DFT results

Nb2VSn (space group P42/mmc) by r2SCAN meta-GGA => density 8.27 g/cm^3
Ni5Pt7 (space group C2, monoclinic) by r2SCAN meta-GGA => density 16.9 g/cm^3